Simulation summary

hexagonal SiC (4H, P6₃mc) with 1.0×10²¹ B atoms/cm³ occupying 2.08% of the C positions, periodic array of neutral dopants, site beside 4 Si (quasi-cubic), at the undoped r2SCAN lattice, site symmetry 3m, no spin-orbit coupling
functional: TASK on r²SCAN geometries
remark: not checked against measurements; another form is close in energy, and other methods may prefer it
spectral weight kept by the unfolded band (at the Fermi surface): 61 %
share of the band on B (at the Fermi surface): 14 %
share of the band on the replaced atom before doping (at the Fermi surface): 1.5 %

heavily boron-doped ZnO (P63mc, 6.25% of the zinc replaced, 2.6×10²¹ dopant atoms/cm³), periodic array of neutral dopants, at the undoped r2SCAN lattice, no spin-orbit coupling
functional: TASK on r²SCAN geometries
remark: not checked against measurements
spectral weight kept by the unfolded band (at the Fermi surface): 61 %
share of the band on B (at the Fermi surface): 3.1 %
share of the band on the replaced atom before doping (at the Fermi surface): 2.7 %

P63mc GaN containing 2.7×10²¹ cm⁻³ of Mg_Ga substitutional defects (6.25% of Ga sites), periodic array of neutral dopants, at the undoped r2SCAN lattice, no spin-orbit coupling
functional: LAK on r²SCAN geometries
remark: not checked against measurements
spectral weight kept by the unfolded band (at the Fermi surface): 68 %
share of the band on Mg (at the Fermi surface): 1.9 %
share of the band on the replaced atom before doping (at the Fermi surface): 1.5 %

Mo-site-doped 2H-MoSe₂ (P63/mmc) with an atomic ratio Re/(Mo + Re) of 3.12% (5.0×10²⁰ cm⁻³), bulk layered crystal, periodic array of neutral dopants, at the undoped r2SCAN+rVV10 lattice, no spin-orbit coupling
functional: r²SCAN on r²SCAN+rVV10 geometries
remark: not checked against measurements
spectral weight kept by the unfolded band (at the Fermi surface): 74 %
share of the band on Re (at the Fermi surface): 12 %
share of the band on the replaced atom before doping (at the Fermi surface): 2.4 %